Simulation summary

[PBEsol] hexagonal Hf6GaSb2 (P-62m, no. 189): lowest Γ-point phonon frequency excluding acoustic modes (imaginary reported as negative) = 83.89 cm-1
[r2SCAN-L] β-W (remark: doubtful): density of electronic states g(E) within roughly 0.4 eV on either side of the Fermi level = 0.387 states/eV per atom
[LDA] tetragonal YPt2Ge2 (P4/nmm, no. 129): density of electronic states g(E) within roughly 0.2 eV on either side of the Fermi level = 0.532 states/eV per atom
[HSEsol] Heusler MnFe2Al (Fm-3m), Co substituting for Mn, 1 in 8 (remark: not the ground state): density of electronic states g(E) within roughly 0.4 eV on either side of the Fermi level = 0.501 states/eV per atom, spin polarisation near the Fermi level = -46.57 %, total spin magnetic moment of the cell = 63.91 Bohr magnetons, largest local spin magnetic moment μ_spin = 2.924 Bohr magnetons
[HSE06] PbO2 (Pnma), (001) surface, 5.6 Å film: calculated electronic band gap = 1.28 eV; vs lab value: bulk PbO2 (β, P42/mnm): optical gap = 1.7 eV
[PBEsol] tetragonal V3Cr2 (I4/mmm, no. 139), (001) facet, t_film = 14.5 Å: work function Φ = 4.08 eV
[r2SCAN] Ba4RhO6 (I4/mmm), neutral O vacancy (next to 6 Ba), 33-atom cell: density of electronic states g(E) within roughly 0.4 eV on either side of the Fermi level = 0.313 states/eV per atom
[PET-OMat-S (machine-learned potential)] Y2Ge3 (Immm), (001) surface, 8.3 Å film: surface formation energy = 1.41 J m-2
[HSE06] tetragonal IrO2 (P4_2/mnm, no. 136): density of electronic states g(E) within roughly 0.4 eV on either side of the Fermi level = 0.369 states/eV per atom
[N12] monoclinic RhAu3Cu4 (C2/m, no. 12), (100) facet, t_film = 4.0 Å (remark: doubtful: it includes the strain energy of another functional's geometry): surface formation energy = 1.46 J m-2
[r2SCAN] VMo4Ir5 (P4/mmm), (110) surface, 3.9 Å film: surface formation energy = 3.07 J m-2
[r2SCAN] tetragonal CaIr4Si2 (P4_2/mnm, no. 136), (001) facet, t_film = 5.7 Å: mean nearest-neighbor separation = 2.433 angstrom, vertical distance between the film's topmost and bottommost nuclei = 3.941 angstrom, smallest interatomic separation = 2.316 angstrom
[SevenNet-l3i5+D3(BJ) (machine-learned potential)] monoclinic SnSSe (C2/m, no. 12): ΔHf = -0.45 eV/atom
[r2SCAN] cubic Pd7Sn (Fm-3m, no. 225), aluminum replacing tin, 1 in every 4 substituted: density of electronic states g(E) within roughly 0.4 eV on either side of the Fermi level = 1.091 states/eV per atom
[LDA] tetragonal Ag9In2Ga (P4/mmm, no. 123), neutral indium self-interstitial, relative to the pure elements, supercell of 24 atoms (remark: doubtful: it includes the strain energy of another functional's geometry): E_form = 2.34 eV
[HSE06] triclinic Ca2Rh2As (P-1, no. 2): density of electronic states g(E) within roughly 0.4 eV on either side of the Fermi level = 0.204 states/eV per atom
[r2SCAN+rVV10] trigonal Hf2PdNi3Al2 (P3m1, no. 156), (11-20) facet, t_film = 6.1 Å: density of electronic states g(E) within roughly 0.2 eV on either side of the Fermi level = 0.800 states/eV per atom
[HSE06] rhombohedral MgRh2BiO6 (R3, no. 146), neutral rhodium-on-bismuth antisite defect, relative to the pure elements, supercell of 40 atoms (remark: doubtful: it includes the strain energy of another functional's geometry): E_form = 0.50 eV
[TM] orthorhombic Ag2FeSnSeS3 (Pmn2_1, no. 31) (remark: not the ground state): largest local spin magnetic moment μ_spin = 3.171 Bohr magnetons
[PBEsol] monoclinic Pb2Cd2Sn4Te7S (Cm, no. 8): crystal density = 7.032 g/cm3, mean nearest-neighbor separation = 2.931 angstrom, unit-cell edge length a = 15.15 angstrom, unit-cell parameter b = 8.828 angstrom, lattice parameter c = 8.884 angstrom, conventional unit cell angle β = 125.9 °
[BEEF-vdW] orthorhombic ordered Hf1.5Zr0.5Co (Pmc2_1, no. 26), gold replacing cobalt (next to 5 Hf and 2 Zr), 1 in every 8 substituted: substitution energy = 0.23 eV
[r2SCAN+D3(BJ)] monoclinic At2Br (C2, no. 5), free-standing 2D crystal, 1L nanosheet: cleavage energy Ecl = 0.20 J m-2
[rVV10] monoclinic Hf2ZrSn2S10 (Cm, no. 8), free-standing 2D crystal, 1L nanosheet: ionization energy = 6.73 eV
[HSE06] FeB-type YCu (Pnma), neutral Cu vacancy, 32-atom cell: density of electronic states g(E) within roughly 0.4 eV on either side of the Fermi level = 0.595 states/eV per atom
[SevenNet-0 (machine-learned potential)] K5LiSb2 (R-3m): mean atomic volume = 39.6 Å3/atom
[r2SCAN] tetragonal ordered YAs0.2Sb0.8 (I4/mmm, no. 139), (110) facet, t_film = 12.1 Å: work function Φ = 4.03 eV
[HSE06] PdCuSn (I4/mmm), neutral Sn-on-Cu antisite, 30-atom cell, from the pure elements (remark: doubtful: it includes the strain energy of another functional's geometry): E_form = 0.22 eV
[HSE06] MgCd4Se5 (I-4), Sb substituting for Se (next to 4 Cd), 1 in 15: calculated largest energy gap near the Fermi level = 0.666 eV, calculated energy gap between occupied and unoccupied states = 0.491 eV, total spin magnetic moment of the cell = 1 Bohr magnetons, largest local spin magnetic moment μ_spin = 0.339 Bohr magnetons
[PBEsol] BaPtAuBi2, film with its surfaces parallel to the (100) planes, around 10 Å in thickness, indices relative to the ordered structure's axes: work function Φ = 3.66 eV
[PBEsol] tetragonal Ba2Bi (I4/mmm, no. 139), lead replacing bismuth, 1 in every 10 substituted (remark: doubtful: the average over energy may be far from the value at the Fermi level itself, and can even change the other way): density of electronic states g(E) within roughly 0.4 eV on either side of the Fermi level = 0.602 states/eV per atom
[LDA] orthorhombic ZrTi2SiO8 (Cmmm, no. 65), neutral silicon-on-zirconium antisite defect, relative to the pure elements, supercell of 48 atoms (remark: doubtful: it includes the strain energy of another functional's geometry): E_form = 3.21 eV
[optB88-vdW] monoclinic HfZrAs2S2 (C2, no. 5), neutral missing hafnium atom, 30-atom host supercell: density of electronic states g(E) within roughly 0.4 eV on either side of the Fermi level = 0.283 states/eV per atom